Computed values

Calculations on the short-circuited Hf/wz-Al0.75Sc0.25N/Hf heterostructure with all layers (0001)-oriented (8 cation planes thick, ordered alloy with zigzag chains of the rarer cation, hcp Hf strained to fit the film, single domain, at the interface that the polarization points toward) with r2SCAN+rVV10 (remark: not checked against measurements; an interface reacted) yield an areal density of contacts from the film's N to the electrode's Hf of 5.6 per nm², a shortest length of contacts from the film's N to the electrode's Hf of 2.70 Å, a mean length of contacts from the film's N to the electrode's Hf of 2.82 Å, an areal density of contacts from the film's Al to the electrode's Hf of 25.1 per nm², a shortest length of contacts from the film's Al to the electrode's Hf of 2.95 Å and a mean length of contacts from the film's Al to the electrode's Hf of 3.01 Å.